Calculated properties

CoFe2Ni (space group P4/mmm), (110)-oriented surface, 4.0 Å thick | r2SCAN (remark: doubtful: it includes the strain energy of another functional's geometry) | surface energy per unit area: 2.03 J/m²
ZrSi2 (space group Cmcm), neutral Zr vacancy, 30-atom cell, Si-rich | rSCAN (remark: doubtful: it includes the strain energy of another functional's geometry) | ΔEf: 2.07 eV